Simulation summary

ωB97M-V//PBE0-D3(BJ) run on the gas-phase reaction GeMe3(CF3) → GeMe2(CF3) + Me finished: bond dissociation enthalpy, ΔH_298 = 341.8 kJ mol⁻¹, ΔG_rxn at 298 K and 1 bar = 291 kJ mol⁻¹, ΔG_rxn at 500 K and 1 bar = 255 kJ mol⁻¹, ΔG_rxn at 700 K and 1 bar = 221 kJ mol⁻¹
r2SCAN-D4//PBE0-D3(BJ) run on gas-phase reaction AlEt3(PH3) → AlEt3 + PH3 (remark: this method missed its lab check) finished: bond dissociation enthalpy, ΔH_298 = 48.8 kJ mol⁻¹
CCSD(T)//PBE0-D3(BJ) run on gas-phase reaction Ru(chd)(CO)3 → Ru(CO)3 + chd, chd: 1,3-cyclohexadiene (remark: not checked against measurements) finished: bond dissociation enthalpy, ΔH_298 = 283.1 kJ mol⁻¹
PBE0-D3(BJ) run on gas-phase reaction SiCl3(NH2) → SiCl3 + NH2 (remark: not checked against measurements) finished: bond dissociation enthalpy, ΔH_298 = 439.2 kJ mol⁻¹, reaction entropy change at 298 K, 1 bar = 156 J/(mol K)
PBE0-D3(BJ) run on gas-phase reaction PbBr2 → PbBr + Br (remark: spin-orbit coupling is treated only roughly) finished: bond dissociation enthalpy, ΔH_298 = 278.9 kJ mol⁻¹, reaction entropy change at 298 K, 1 bar = 113 J/(mol K)
r2SCAN-D4//PBE0-D3(BJ) run on gas-phase reaction SiEt → Si + Et finished: bond dissociation enthalpy, ΔH_298 = 258.6 kJ mol⁻¹
PBE0-D3(BJ) run on gas-phase reaction SnF4(py) → SnF4 + pyridine, py: pyridine (remark: not checked against measurements) finished: bond dissociation enthalpy, ΔH_298 = 122.2 kJ mol⁻¹, reaction entropy change at 298 K, 1 bar = 152 J/(mol K)
CCSD(T)//PBE0-D3(BJ) run on gas-phase reaction AsCl2(OEt) → AsCl2 + OEt (remark: not checked against measurements) finished: bond dissociation enthalpy, ΔH_298 = 315.1 kJ mol⁻¹